When an O atom (bonded to 2 Ga and 1 Zn; 2.62 Å from the defect) at interstitial H (charge -1; as H on metal; nearest metals Ga at 1.7 Å, Ga at 2.0 Å, Zn at 2.9 Å, Ga at 2.9 Å and Ga at 3.4 Å) in a-InGaZnO₄ at a low density of 5.53 g/cm³ is calculated with LAK on r²SCAN geometries (remark: such values missed their lab check; a learned potential made the glass; usually not the lowest form at this charge; includes a lasting rearrangement of the glass), the NQCC C_Q for ¹⁷O is 4.37 MHz.